DFT results

B2 CsI
functional: LDA
static dielectric constant: 7.0
experiment: static permittivity 6.49

VMo4 (Fmmm), ε_[100] = -4.5%, uniaxial
functional: vdW-DF-cx
theoretical band gap: 0.00 eV